- Mg$_{4}$NiCu (space group P6$_{2}$22): r2SCAN interband ε2 (0.5 eV) 141, interband ε2 (0.75 eV) 66, interband ε2 (1 eV) 40, interband ε2 (1.25 eV) 37, interband ε2 (1.5 eV) 29, interband ε2 (2 eV) 19
- NaPuWO$_{4}$(SeO$_{4}$) (space group I$\bar{4}$): r2SCAN energy of formation -2.13 eV/atom